Computed values

an O vacancy with added N near the interface of amorphous Al2O3 on amorphous InGaZnO4 (0.2 Å into the amorphous InGaZnO4 from interface 1) was studied in TASK (remark: one site in one model; shallow levels aren't counted; the defect moves or rebonds away from this site; includes a wider rearrangement of the stack; a more oxidized form may be more stable; its depth differs with its charge), where its equilibrium trap charge state with E_F at E_v of a-InGaZnO4 equals 5 e.